Computed values

amorphous indium gallium zinc oxide with an atomic ratio of In:Ga:Zn = 3:1:2, 12 O atoms (those within 4 Å of the defect) at an O vacancy holding one H (charge +1; as H on metal; the missing O was bonded to 3 In; nearest metals In at 2.1 Å, In at 2.2 Å, In at 2.6 Å, Zn at 3.3 Å and Zn at 3.5 Å) | r2SCAN (remark: not checked against measurements; a learned potential made the glass; without the cell's charged background, about 0.2 eV higher per unit of positive charge) | average initial-state O 1s BE shift vs. the same atoms in the defect-free cell -0.07 eV
amorphous InGaZnO4 of low density (5.24 g/cm³), 16 O atoms (those within 4 Å of the defect) at an O vacancy holding one H (charge -1; as H on metal; the missing O was bonded to 1 Ga and 2 Zn; nearest metals Zn at 1.3 Å, Zn at 1.6 Å, Ga at 1.7 Å, In at 3.1 Å and Zn at 3.5 Å) | r2SCAN (remark: not checked against measurements; a learned potential made the glass; metals trap two of the electrons, and in HSE06 such forms are almost never as stable as charge +1; without the cell's charged background, about 0.2 eV higher per unit of positive charge) | average initial-state O 1s BE shift vs. the same atoms in the defect-free cell -0.08 eV
amorphous indium gallium zinc oxide with an atomic ratio of In:Ga:Zn = 3:2:1, 13 O atoms (those within 4 Å of the defect) at an O vacancy (charge +2; the missing O was bonded to 2 In, 1 Ga and 1 Zn; nearest metals Zn at 2.5 Å, In at 2.8 Å, Ga at 2.8 Å, In at 3.3 Å and In at 3.5 Å) | r2SCAN (remark: not checked against measurements; a learned potential made the glass; includes a lasting rearrangement of the glass; without the cell's charged background, about 0.2 eV higher per unit of positive charge) | average initial-state O 1s BE shift vs. the same atoms in the defect-free cell 0.09 eV
amorphous indium gallium zinc oxide with an atomic ratio of In:Ga:Zn = 5:1:6, 13 non-hydroxyl O atoms (those within 4 Å of the defect) at interstitial H (charge -1; as a hydroxyl; nearest metals Zn at 2.4 Å, Zn at 2.5 Å, In at 2.7 Å, Zn at 2.9 Å and Zn at 3.3 Å) | r2SCAN (remark: not checked against measurements; a learned potential made the glass; it may ionize in a larger cell; metals trap two of the electrons, and in HSE06 such forms are almost never as stable as charge +1; without the cell's charged background, about 0.2 eV higher per unit of positive charge) | average initial-state O 1s BE shift vs. the same atoms in the defect-free cell -0.07 eV
amorphous indium gallium zinc oxide with an atomic ratio of In:Ga:Zn = 4:2:3, 13 O atoms (those within 4 Å of the defect) at interstitial H (charge -1; as H on metal; nearest metals In at 1.7 Å, In at 2.1 Å, Zn at 2.9 Å, Ga at 3.0 Å and In at 3.1 Å) | r2SCAN (remark: not checked against measurements; a learned potential made the glass; usually not the lowest form at this charge; without the cell's charged background, about 0.2 eV higher per unit of positive charge) | average initial-state O 1s BE shift vs. the same atoms in the defect-free cell -0.12 eV
HfO2/SiO2 (IL)/Si(001), model's 7 O atoms bonded to four Hf in the amorphous HfO2 in a stack | PBEsol on HSE06 geometries (remark: atoms' shifts narrowly missed their lab check; one small model of the interface; includes this model's interface dipole) | avg. initial-state O 1s CLS w.r.t. the average BE within a-SiO2 on the upper channel face 0.11 eV | lowest oxygen 1s binding-energy shift without final-state effects, measured from the mean line position inside the amorphous SiO2 on the channel's upper surface -0.25 eV | highest O 1s binding-energy shift in the initial-state approximation, referenced to the average inside the amorphous SiO2 on top of the channel 0.58 eV
amorphous indium gallium zinc oxide with an atomic ratio of In:Ga:Zn = 1:3:2, 13 non-hydroxyl O atoms (those within 4 Å of the defect) at interstitial H (charge +1; as a hydroxyl; nearest metals Ga at 2.4 Å, Zn at 2.5 Å, Zn at 2.8 Å, Zn at 2.9 Å and Zn at 2.9 Å) | r2SCAN (remark: not checked against measurements; a learned potential made the glass; without the cell's charged background, about 0.2 eV higher per unit of positive charge) | average initial-state O 1s BE shift vs. the same atoms in the defect-free cell 0.08 eV
amorphous indium gallium oxide with an atomic In:Ga ratio of 3:1, 10 O atoms (those within 4 Å of the defect) at interstitial H (charge -1; as H on metal; nearest metals Ga at 1.5 Å, In at 2.3 Å, In at 2.5 Å, In at 3.3 Å and Ga at 3.4 Å) | r2SCAN (remark: not checked against measurements; a learned potential made the glass; usually not the lowest form at this charge; includes a lasting rearrangement of the glass; without the cell's charged background, about 0.2 eV higher per unit of positive charge) | average initial-state O 1s BE shift vs. the same atoms in the defect-free cell -0.09 eV
amorphous Ga-Zn oxide (Ga:Zn = 5:1), 14 O atoms (those within 4 Å of the defect) at interstitial H (charge -1; as H on metal; nearest metals Ga at 1.6 Å, Ga at 2.4 Å, Ga at 2.9 Å, Ga at 3.0 Å and Zn at 3.1 Å) | r2SCAN (remark: not checked against measurements; a learned potential made the glass; usually not the lowest form at this charge; without the cell's charged background, about 0.2 eV higher per unit of positive charge) | average initial-state O 1s BE shift vs. the same atoms in the defect-free cell -0.21 eV
amorphous indium gallium oxide with an atomic In:Ga ratio of 1:1, 13 non-hydroxyl O atoms (those within 4 Å of the defect) at interstitial H (charge -1; as a hydroxyl; nearest metals In at 2.6 Å, In at 2.7 Å, Ga at 2.8 Å, In at 2.8 Å and In at 3.0 Å) | r2SCAN (remark: not checked against measurements; a learned potential made the glass; the structure isn't a minimum in HSE06; metals trap two of the electrons, and in HSE06 such forms are almost never as stable as charge +1; includes a lasting rearrangement of the glass; without the cell's charged background, about 0.2 eV higher per unit of positive charge) | average initial-state O 1s BE shift vs. the same atoms in the defect-free cell -0.01 eV
amorphous indium gallium zinc oxide with an atomic ratio of In:Ga:Zn = 2:1:1, 13 O atoms (those within 4 Å of the defect) at interstitial H (charge -1; as H on metal; nearest metals Ga at 1.6 Å, In at 2.1 Å, Ga at 2.9 Å, Ga at 3.3 Å and Ga at 3.7 Å) | r2SCAN (remark: not checked against measurements; a learned potential made the glass; usually not the lowest form at this charge; includes a lasting rearrangement of the glass; without the cell's charged background, about 0.2 eV higher per unit of positive charge) | average initial-state O 1s BE shift vs. the same atoms in the defect-free cell -0.10 eV
amorphous indium gallium zinc oxide with an atomic ratio of In:Ga:Zn = 1:1:4, 84 O atoms, no defects, quench #1 | r2SCAN (remark: not checked against measurements; a learned potential made the glass) | average initial-state O 1s binding energy shift of the 5 atoms coordinated by 1 In, 1 Ga and 2 Zn relative to the overall O average 0.06 eV | initial-state ΔBE(O 1s), avg. of the 3 atoms bonded to 1 In + 2 Zn vs. avg. of all O -0.56 eV | initial-state ΔBE(O 1s), avg. of the 16 atoms bonded to 1 In + 3 Zn vs. avg. of all O -0.07 eV | mean initial-state 1s binding energy of the 11 O atoms bound to 4 Zn minus that of all O atoms 0.12 eV
amorphous indium gallium zinc oxide with an atomic ratio of In:Ga:Zn = 3:1:1, 12 O atoms (those within 4 Å of the defect) at an O vacancy (charge +2; the missing O was bonded to 2 In and 2 Zn; nearest metals Zn at 2.2 Å, In at 2.4 Å, In at 2.5 Å, Zn at 2.7 Å and Ga at 3.4 Å) | r2SCAN (remark: not checked against measurements; a learned potential made the glass; without the cell's charged background, about 0.2 eV higher per unit of positive charge) | average initial-state O 1s BE shift vs. the same atoms in the defect-free cell 0.22 eV
monoclinic ZrO2(010) between TiN(001) electrodes, model's 2 O atoms bonded to two Zr in the monoclinic ZrO2(010) in a stack | PBEsol on r2SCAN geometries (remark: atoms' shifts narrowly missed their lab check; one small model of the interface; the stack has a lower, rebuilt form; the stack's own moments are left out; the shift's zero is unsure by a few tenths of an eV) | mean initial-state O 1s binding energy relative to its average 3 to 5.5 Å from the metal electrode in (010)-oriented monoclinic ZrO2 -0.19 eV | lowest value of the initial-state contribution to the O 1s binding energy shift, measured from the mean line in monoclinic ZrO2(010) at a distance of 3 to 5.5 Å from the metal -0.22 eV | maximum O 1s BE shift without core-hole screening, w.r.t. the mean for the region of m-ZrO2(010) lying 3 to 5.5 Å from the metal -0.16 eV
amorphous In-Ga-Zn oxide (In:Ga:Zn = 1:2:1), 10 O atoms (those within 4 Å of the defect) at an O vacancy holding one H (charge +1; as H on metal; the missing O was bonded to 3 Ga; nearest metals Ga at 1.7 Å, Ga at 2.7 Å, Zn at 3.2 Å, Ga at 3.3 Å and Zn at 3.5 Å) | r2SCAN (remark: not checked against measurements; a learned potential made the glass; without the cell's charged background, about 0.2 eV higher per unit of positive charge) | average initial-state O 1s BE shift vs. the same atoms in the defect-free cell 0.02 eV
amorphous gallium zinc oxide with an atomic Ga:Zn ratio of 1:1, 11 non-hydroxyl O atoms (those within 4 Å of the defect) at interstitial H (charge +1; as a hydroxyl; nearest metals Zn at 2.4 Å, Zn at 2.4 Å, Zn at 2.5 Å, Ga at 2.6 Å and Ga at 2.7 Å) | r2SCAN (remark: not checked against measurements; a learned potential made the glass; includes a lasting rearrangement of the glass; without the cell's charged background, about 0.2 eV higher per unit of positive charge) | average initial-state O 1s BE shift vs. the same atoms in the defect-free cell 0.06 eV
amorphous indium gallium zinc oxide with an atomic ratio of In:Ga:Zn = 1:1:2, 10 O atoms (those within 4 Å of the defect) at an O vacancy holding one H (charge +1; as H on metal; the missing O was bonded to 2 Ga and 1 Zn; nearest metals Ga at 1.7 Å, Ga at 1.9 Å, Zn at 2.0 Å, In at 3.2 Å and Zn at 3.4 Å) | r2SCAN (remark: not checked against measurements; a learned potential made the glass; without the cell's charged background, about 0.2 eV higher per unit of positive charge) | average initial-state O 1s BE shift vs. the same atoms in the defect-free cell 0.28 eV
amorphous indium gallium zinc oxide with an atomic ratio of In:Ga:Zn = 2:2:1, 98 O atoms, no defects, quench #6 | r2SCAN (remark: not checked against measurements; a learned potential made the glass) | initial-state ΔBE(O 1s), avg. of the 6 atoms bonded to 3 In + 1 Zn vs. avg. of all O -0.01 eV | initial-state ΔBE(O 1s), avg. of the 13 atoms bonded to 1 In + 2 Ga vs. avg. of all O 0.14 eV | average initial-state O 1s binding energy shift of the 7 atoms coordinated by 1 In, 2 Ga and 1 Zn relative to the overall O average 0.13 eV | average initial-state O 1s binding energy shift of the 11 atoms coordinated by 1 In, 1 Ga and 1 Zn relative to the overall O average -0.06 eV | average initial-state O 1s binding energy shift of the 7 atoms coordinated by 1 In, 1 Ga and 2 Zn relative to the overall O average 0.02 eV
amorphous indium zinc oxide with an atomic In:Zn ratio of 1:3, 12 O atoms (those within 4 Å of the defect) at an O vacancy (charge 0; the missing O was bonded to 2 In and 2 Zn; nearest metals Zn at 1.6 Å, In at 2.0 Å, Zn at 2.2 Å, In at 2.6 Å and Zn at 2.7 Å) | r2SCAN (remark: not checked against measurements; a learned potential made the glass; it may ionize in a larger cell) | average initial-state O 1s BE shift vs. the same atoms in the defect-free cell 0.04 eV
orthorhombic HfO2(100) film on an amorphous Al2O3 substrate, model's 41 O atoms bonded to four Hf in the orthorhombic HfO2 in a stack | PBEsol on HSE06 geometries (remark: atoms' shifts narrowly missed their lab check; one small model of the interface) | mean initial-state O 1s binding-energy shift (relative to the mean line inside the orthorhombic HfO2) 0.19 eV | lowest initial-state O 1s binding-energy shift (relative to the mean line inside the orthorhombic HfO2) -0.10 eV | highest initial-state O 1s binding-energy shift (relative to the mean line inside the orthorhombic HfO2) 0.46 eV
amorphous In-Ga-Zn oxide (In:Ga:Zn = 5:1:3), 13 O atoms (those within 4 Å of the defect) at interstitial H (charge -1; as H on metal; nearest metals In at 1.8 Å, Ga at 2.0 Å, Ga at 2.6 Å, Zn at 2.8 Å and In at 3.4 Å) | r2SCAN (remark: not checked against measurements; a learned potential made the glass; usually not the lowest form at this charge; without the cell's charged background, about 0.2 eV higher per unit of positive charge) | average initial-state O 1s BE shift vs. the same atoms in the defect-free cell -0.08 eV
amorphous Al2O3 on β-Ga2O3(-201), model's 7 O atoms bonded to two Al and one Ga in the amorphous Al2O3 in a stack | PBEsol on HSE06 geometries (remark: atoms' shifts narrowly missed their lab check; one small model of the interface; the glass has partly ordered; includes this model's interface dipole) | mean initial-state O 1s binding-energy shift (relative to the mean line inside the β-Ga2O3) -0.44 eV | lowest initial-state O 1s binding-energy shift (relative to the mean line inside the β-Ga2O3) -0.95 eV | highest initial-state O 1s binding-energy shift (relative to the mean line inside the β-Ga2O3) 0.16 eV
amorphous In-Ga-Zn oxide (In:Ga:Zn = 4:1:1), 102 O atoms, defect-free, quenched sample 1 | r2SCAN (remark: not checked against measurements; a learned potential made the glass) | initial-state ΔBE(O 1s), avg. of the 10 atoms bonded to 3 In + 1 Ga vs. avg. of all O 0.10 eV | initial-state ΔBE(O 1s), avg. of the 13 atoms bonded to 3 In + 1 Zn vs. avg. of all O 0.15 eV | mean initial-state 1s binding energy of the 15 O atoms bound to 4 In minus that of all O atoms 0.09 eV | average initial-state O 1s binding energy shift of the 5 atoms coordinated by 1 In, 1 Ga and 1 Zn relative to the overall O average -0.07 eV
amorphous In-Zn oxide (In:Zn = 1:1), 13 O atoms (those within 4 Å of the defect) at an O vacancy (charge +2; the missing O was bonded to 3 In; nearest metals In at 1.9 Å, In at 2.1 Å, In at 2.6 Å, Zn at 2.9 Å and Zn at 3.3 Å) | r2SCAN (remark: not checked against measurements; a learned potential made the glass; without the cell's charged background, about 0.2 eV higher per unit of positive charge) | average initial-state O 1s BE shift vs. the same atoms in the defect-free cell 0.03 eV